{"compound": "NiCuAl2", "space_group": "Cm", "system": "Fe(Cu) center, 25% Fe", "method": "PW91", "near-Fermi-level density of states (DOS, window half-width ≈ 0.4 eV) [states/eV per atom]": 0.350, "spin polarization P close to the Fermi level [%]": -13.34, "net magnetic moment of the simulation cell (spin only) [Bohr magnetons]": 0.989, "max. atomic spin moment m_s [Bohr magnetons]": 1.181}
{"compound": "Au3Mg2", "space_group": "P-3m1", "system": "neutral Mg vacancy, 30-atom cell", "method": "PBE+D3(BJ)", "near-Fermi-level density of states (DOS, window half-width ≈ 0.4 eV) [states/eV per atom]": 0.310}
{"compound": "GeSiCSn", "space_group": "P3m1", "system": "under -3% of biaxial strain in the (0001) plane (on the ordered crystal's own axes)", "method": "DFT (PBEsol)", "near-Fermi-level density of states (DOS, window half-width ≈ 0.4 eV) [states/eV per atom]": 0.128}
{"compound": "CuC2N2S2", "space_group": "P-1", "system": "B(C) center, 25% B", "method": "r²SCAN+D3(BJ)", "remark": "doubtful: the average over energy may be far from the value at the Fermi level itself, and can even change the other way", "near-Fermi-level density of states (DOS, window half-width ≈ 0.4 eV) [states/eV per atom]": 0.287}
{"compound": "Hf5Si3N", "space_group": "P63/mcm", "system": "Zr(Hf) center (8-fold site), 1 in 20", "method": "DFT (PBE)", "near-Fermi-level density of states (DOS, window half-width ≈ 0.4 eV) [states/eV per atom]": 0.383}
{"compound": "ordered InSe0.5S0.5", "space_group": "P4/mmm", "method": "DFT (PBEsol)", "near-Fermi-level density of states (DOS, window half-width ≈ 0.4 eV) [states/eV per atom]": 0.444, "largest normal-mode wavenumber at the simulation cell's Brillouin-zone center [cm^-1]": 175.8, "energy of mixing ΔE_mix (reference states: InSe and InS, both in space group Fm-3m) [meV/atom]": 9.043}
{"compound": "RuCuAl4", "space_group": "P4/nmm", "method": "WC", "near-Fermi-level density of states (DOS, window half-width ≈ 0.4 eV) [states/eV per atom]": 0.423}
{"compound": "V2NbTe6", "space_group": "C2/m", "system": "neutral vanadium self-interstitial, 27-atom cell", "method": "DFT (PBEsol)", "near-Fermi-level density of states (DOS, window half-width ≈ 0.4 eV) [states/eV per atom]": 0.616, "spin polarization P close to the Fermi level [%]": 9.92, "net magnetic moment of the simulation cell (spin only) [Bohr magnetons]": 2.429, "max. atomic spin moment m_s [Bohr magnetons]": 1.622}
{"compound": "Ba2Pd4BiAs3", "space_group": "I4mm", "system": "Cu substituting for Pd, 12.5% Cu", "method": "DFT (PBEsol)", "near-Fermi-level density of states (DOS, window half-width ≈ 0.4 eV) [states/eV per atom]": 0.427}
{"compound": "KPb", "space_group": "P4/mmm", "method": "DFT-LDA", "near-Fermi-level density of states (DOS, window half-width ≈ 0.4 eV) [states/eV per atom]": 0.727}
{"compound": "Re2Ru3Pd3", "space_group": "P-1", "system": "Fe substituting for Ru (next to 5 Pd, 3 Re and 4 Ru), 1 in 12", "method": "DFT (PBE)", "near-Fermi-level density of states (DOS, window half-width ≈ 0.4 eV) [states/eV per atom]": 1.085, "spin polarization P close to the Fermi level [%]": -0.72, "net magnetic moment of the simulation cell (spin only) [Bohr magnetons]": 2.204, "max. atomic spin moment m_s [Bohr magnetons]": 2.523}
{"compound": "Hf2Ge", "space_group": "I4/mcm", "system": "neutral V(Hf) center, 24-atom cell", "method": "DFT (PBEsol)", "near-Fermi-level density of states (DOS, window half-width ≈ 0.4 eV) [states/eV per atom]": 0.648}
{"compound": "SnGe", "space_group": "Imm2", "method": "SCAN", "remark": "doubtful", "near-Fermi-level density of states (DOS, window half-width ≈ 0.4 eV) [states/eV per atom]": 0.120}
{"compound": "NbWS3Se", "space_group": "P3m1", "system": "neutral S(W) center, 24-atom cell", "method": "GFN1-xTB (tight binding)", "near-Fermi-level density of states (DOS, window half-width ≈ 0.4 eV) [states/eV per atom]": 0.655}
{"compound": "Y3InP2N2", "space_group": "P4/mmm", "method": "DFT (PBEsol)", "near-Fermi-level density of states (DOS, window half-width ≈ 0.4 eV) [states/eV per atom]": 0.175}
{"compound": "Td-tungsten telluride", "method": "r2SCAN meta-GGA", "near-Fermi-level density of states (DOS, window half-width ≈ 0.4 eV) [states/eV per atom]": 0.245}